Calculated properties

crystal, space group, functional, remark, formation energy [eV per atom]
Co1 Ge2 Ir1 Y1, I-4m2, PBEsol, -, -0.7
SrCaHf3O8, Cm, vdW-DF-cx, doubtful: it includes the strain energy of another functional's geometry, -3.6